- Bi2 Ge2 Se5, isolated sheet: vdW-DF3-opt2 CBM depth below vacuum 5.07 eV
- perovskite YGaO3: GGA-PBEsol bulk elastic modulus 193 GPa
- YMn2B2 [I4/mmm], (100) surface, 3.4 Å film: DFT-LDA DOS within ~0.2 eV of EF 0.991 states/eV per atom, spin polarisation near the Fermi level -46.58 %, largest local magnetic moment (spin contribution) 2.716 Bohr magnetons
- Cr1 Fe1 Si1 [F-43m], (110) surface plane, 9.4-Å-thick slab: HSE06 hybrid DFT E_vac − EF 4.44 eV
- Au1 Co2 Cu1 Sn4 [P-3m1]: r2SCAN meta-GGA DOS within ~0.2 eV of EF 0.565 states/eV per atom
- Ca9 In3 N2 [P-3m1], neutral V_N, simulation box of 28 atoms: r2SCAN meta-GGA average outward breathing displacement of the defect's nearest neighbours 0.153 Å, largest displacement of a host atom 0.191 Å
- Mo3 V4 [R-3m]: r2SCAN+SOC E_form -0.12 eV/atom
- Ag2 Se3 Sn1 [Cmc21], (010) surface plane, 11.0-Å-thick slab: HSEsol ionization potential (IP) 5.98 eV
- Se3 Zr1 [P21/m], Ni_Se (site 2 of 3), site fraction 1/24: r2SCAN+rVV10 (remark: doubtful: a label or description may not fit the structure that was computed) average distance from the impurity site to its closest neighbour 2.334 Å
- O6 Sn1 Ta2 [C2/m], (110) surface plane, 3.5-Å-thick slab: HSE06 hybrid DFT (remark: doubtful: the cell's symmetry or starting geometry may have kept it from a lower structure) ionization potential (IP) 7.15 eV
- Cs6Na2Pb7Sb [P1], close pair: r2SCAN+rVV10 (remark: doubtful) pair association energy (negative favors association) -0.164 eV
- Ge1 Nb2 Ni2 Si1 [Pmc21], (010) surface plane, 14.2-Å-thick slab: HSE06 hybrid DFT E_vac − EF 4.12 eV
- Al2 O9 Sr3 Ta1 [P-3m1], Hf_Sr (site 2 of 2), site fraction 1/9: r2SCAN+SOC (remark: doubtful: it includes the strain energy of another functional's geometry) substitutional energy -3.20 eV
- Mg1 Se2 [Pnnm], neutral Se_Mg, Se-rich limit, 24-atom supercell: r2SCAN meta-GGA defect formation enthalpy ΔHf 1.78 eV
- As1 Ga5 In1 N1 P4 [R3]: r2SCAN meta-GGA E_form -0.40 eV/atom
- D03 Fe3Ga, vanadium dopant on a Ga site, site fraction 1/8: r2SCAN+rVV10 (remark: doubtful) DOS within ~0.4 eV of EF 0.686 states/eV per atom, spin polarisation near the Fermi level -49.05 %, net spin magnetic moment per cell 58.94 Bohr magnetons, largest local magnetic moment (spin contribution) 2.743 Bohr magnetons
- Al1 B1 P2 [Pmn21], neutral V_Al, 32 atoms per supercell, pure elements as reference: r2SCAN meta-GGA defect formation enthalpy ΔHf 3.07 eV
- Cu1 Rb1 Te3 [C2/c], (001) surface plane, 11.5-Å-thick slab: optB88-vdW DOS within ~0.2 eV of EF 0.455 states/eV per atom
- Co2 Mn1 Pb1 [Fm-3m]: OFR2 DOS within ~0.4 eV of EF 0.577 states/eV per atom, spin polarisation near the Fermi level 15.43 %, largest local magnetic moment (spin contribution) 3.397 Bohr magnetons
- LaAg8Zn4 [I4/mmm], Mg substituting for Ag (12-fold site), 12.5% Mg: GGA-PBEsol DOS within ~0.4 eV of EF 0.401 states/eV per atom
- Ir2 Mg2 Si1 [P4/mbm], (100) surface plane, 9.1-Å-thick slab: HSE06 hybrid DFT computed band gap 0.00 eV
- Ti2WCo [Cmmm]: HSE06 hybrid DFT DOS within ~0.4 eV of EF 0.637 states/eV per atom, spin polarisation near the Fermi level 13.02 %, largest local magnetic moment (spin contribution) 1.601 Bohr magnetons
- Sn5GeS6, sheet: GGA-PBEsol (remark: doubtful) ionization potential (IP) 4.48 eV
- Mg1 Ni4 Sc1 [F-43m], neutral V_Sc, simulation box of 24 atoms: MS1 DOS within ~0.4 eV of EF 0.908 states/eV per atom
- Ba1 Se2 Te1 [P4mm]: HSE06 hybrid DFT computed band gap 0.00 eV
- O4 Rb2 Zn3 [C2/c], neutral V_Zn (site 1 of 2), simulation box of 36 atoms: DD-PBE0 computed largest energy gap near the Fermi level 2.753 eV, computed electronic gap between occupied and empty levels 1.229 eV, net spin magnetic moment per cell 2 Bohr magnetons, largest local magnetic moment (spin contribution) 0.526 Bohr magnetons
- La2 Ni3 Si2 [C2/m], (001) surface plane, 11.9-Å-thick slab: r2SCAN meta-GGA E_vac − EF 3.67 eV
- ReO3-type CaZrF6, (110) surface plane, 12.0-Å-thick slab: HSE03 ionization potential (IP) 10.15 eV
- NbW3S3Se5 [P3m1], P substituting for S (site 1 of 3), 1 in 9: HSE12 DOS within ~0.4 eV of EF 0.248 states/eV per atom
- Ag1 Al2 Cu1 Te4 [I-42m], (100) surface plane, 6.1-Å-thick slab: GGA-PBEsol CBM depth below vacuum 4.46 eV
- MgHgSn2P4 [I-4], Bi substituting for Sn (site 2 of 2), 1 in 8: HSE06 hybrid DFT computed largest energy gap near the Fermi level 0.540 eV, computed electronic gap between occupied and empty levels 0.000 eV
- C2 Ta1 Zr1 [Pmmn]: r2SCAN meta-GGA DOS within ~0.2 eV of EF 0.259 states/eV per atom